Within r2SCAN+rVV10, CdAlSbTe (space group R3m, no. 160) is found to have a formation energy from the elements of -0.36 eV atom⁻¹.
Co₃Ru (space group P6₃/mmc, no. 194) was studied in DFT-r2SCAN, where its net magnetization equals 1.63 μB/atom.
The (010) surface plane of MnFe (space group Pnma, no. 62) (no spin) was studied in DFT-PBEsol, where its work function equals 5.11 eV.
HfZrSnO₆ (space group P2₁/c, no. 14) was studied in r2SCAN+rVV10, where its calculated min. direct gap equals 3.87 eV.
Within DFT-r2SCAN, the (011) surface plane of V₂GeAs (space group P2₁/m, no. 11) is found to have a surface energy γ of 1.35 J m⁻².
Within r2SCAN+rVV10, the (0001) surface plane of NaBi₂InSe₄ (space group R3̄m, no. 166) (remark: may be polar) is found to have a surface energy γ of 0.70 J m⁻².
Within r2SCAN+rVV10, FeTa2Te6 (space group C2/m) is found to have a formation energy from the elements of -0.31 eV atom⁻¹.
Within r2SCAN+rVV10, Sn2MoTe5 (space group P-1) is found to have a density ρ of 6.71 g/cm3, a ΔE vs. competing phases of 30 meV atom⁻¹, an E_coh of 3.41 eV atom⁻¹ and an electronic density of states at the Fermi level N(EF) of 0.27 per eV per atom.
Zr₂SnO₆ (space group P2₁/c, no. 14) was studied in r2SCAN+rVV10, where its calculated E_gap equals 4.32 eV.
Within BEEF-vdW against the same mixture relaxed again, YW4B (space group Pmmn) (compare: mixture) is found to have a BEEF-vdW energy relative to the mixture of competing phases of 36 meV atom⁻¹.
ScNi₂B (space group Pnma, no. 62) was studied in DFT-r2SCAN, where its density ρ equals 6.39 g/cm3, its ΔE vs. competing phases equals 54 meV atom⁻¹, its E_coh equals 5.41 eV atom⁻¹ and its electronic density of states at the Fermi level N(EF) equals 0.54 per eV per atom.
Li₃₆Ni₉Ge₂O₃₁ (space group C2, no. 5) was studied in r2SCAN+U, where its volume per atom equals 9.0 Å3/atom.